When low-density a-InGaZnO4 containing one V_O, ρ = 5.53 g cm⁻³ is calculated with HSE06 (relaxed in HSE06) (remark: a learned potential made the glass; not checked against measurements), the standard deviation over samples of the barrier to long-range migration out of the deepest site, charge state +2 is 0.19 eV.
We ran rev-vdW-DF2 on an ordered monolayer of the carboxylic acid C19H38O2 (R-COOH → RCOO* + H*, R = octadecyl, H* on a surface anion) on pristine (-111) facet of monoclinic-phase HfO2 (surface density 4.58 molecules per nm², 2 in each cell) (remark: not checked against measurements) and found that its energy change per molecule on reaction of the gas with the uncoated surface (negative if energy is released) is -3.48 eV and its area-normalised energy of reaction between the uncoated substrate and the vapour (negative when exothermic) is -15.9 eV/nm².
We ran r2SCAN-D4//ωB97X-D3(BJ) on the gas-phase ion-pair formation e⁻ + W(CO)5(NCMe) → W(CO)5⁻ + MeCN⁺ + e⁻ (NCMe: acetonitrile) (remark: not checked against measurements) and found that its 0 K thermochemical threshold energy is 10.87 eV.
When one Ar atom on free-standing graphene with a six-atom hole (one ring) whose 6 rim atoms are replaced by N (at the transition state for passing through) is calculated with r2SCAN+rVV10, the highest harmonic normal-mode frequency of the guest with all host atoms fixed is 198 cm-1 and the frozen-sheet ν̃_harm of the 2nd highest guest mode is 188 cm-1.
When the reaction [C6H6N]* + Mo(MeCp)(CO)2(NO) → [C6H6N]Mo(MeCp)(CO)(NO)* + CO (Mo(MeCp)(CO)2(NO) = dicarbonyl(methylcyclopentadienyl)(nitrosyl)molybdenum) at a full inhibitor layer of aniline (bound by aniline + OH* → C6H6N* + H2O; 4.5 per nm²) on amorphous Al2O3 with 7.2 OH per nm² (1.11 nm² cell) is calculated with ωB97M-V//r2SCAN+rVV10 (remark: not checked against measurements; from a constrained structure, not a true saddle; one patch of a glass that a learned potential made; the slab has a lower form), the apparent activation energy relative to the separated reactants is 3.78 eV and the reaction barrier from the adsorbed state is 4.46 eV.
We ran ωB97M-V/SMD//B3LYP-D4 with 12 explicit outer waters on aqueous [HfF(H2O)7]³⁺ (dodecahedral, singlet) and found that its total intrinsic atomic orbital (IAO) charge on the outer waters is 0.95 e.
When F_i in a-In-Ga-Zn-O (In:Ga:Zn = 3:1:2) (fluoride site at q = -1, bond lengths F–Zn 1.96 Å, F–In 2.20 and 2.54 Å, Fermi level at the CBM, relative to ½F2) is calculated with DD-PBE0 (remark: a learned potential made the glass; not checked against measurements; one site in one model), the formation energy at charge -1 is -3.43 eV.
We ran DFT (PBEsol) on the band of the Si-O stretch of O bonded to Hf and Si (mixed with the Hf-O stretch of O bonded to Hf and Si; one mode per cell) at the reacting site before the step Hf-O-H* + ZrCl4 → Hf-O-ZrCl3* + HCl (earlier: HfCl4 binds at O-H and loses Cl as HCl, then H2O replaces the grafted group's Cl with OH, releasing HCl (three times)) on (101) surface of α-cristobalite SiO2 with 4.9 Q³ silanols/nm² (computational cell 1.6 nm² in area) (remark: not checked against measurements; rough, from few k-points) and found that its IR band intensity per simulation cell (sum over both field directions parallel to the surface) is 32 km/mol.